With DFT (PBEsol), we obtain for orthorhombic ordered Cd0.75Mg0.25Se0.25Te0.75 in Pmm2 (remark: doubtful) a mean electronic relative permittivity of 7.710, a mean lattice thermal conductivity at 300 K of 3.947 W/(m K), a mean lattice thermal conductivity at 300 K with a single isotope of each element of 3.998 W/(m K) and a long-wavelength refractive index (mean over directions) of 2.777.